1. (001)-oriented KAuS$_{3}$ surface in C2/c, 3.4 Å thick layer: r2SCAN surface formation energy 0.13 J/m^2
2. TiCrP8 in C2: r2SCAN (remark: doubtful) mean nearest-neighbour (NN) distance of chromium for a coordination number of 6 2.391 Å, mean nearest-neighbour (NN) distance of titanium for a coordination number of 6 2.458 Å
3. BaMg$_{2}$S$_{3}$ in Immm: PET-OMat-S (machine-learned potential) average volume per atom 23.5 Å^3/atom
4. LaIrZn in P-62m: LAK calculated E$_{gap}$ 0.00 eV